DFT results

the reaction Mo(NO)* → Mo* + NO* on Mo(110) | rev-vdW-DF2 (remark: this method missed its lab check; a ligand is bound by another atom than usual) | energy barrier for the surface reaction from the adsorbed initial state: 0.55 eV